Compound & Space group & Method & Result \\
\hline
hexagonal MoReS2Se2 & P-6m2 & optB88-vdW & density of states within about 0.2 eV of the Fermi energy 0.389 states/eV per atom \\
monoclinic Mg2Te3O8 & C2/c & PBEsol & direction-averaged hole mass mh (harmonic mean) 1.379 m_0 \\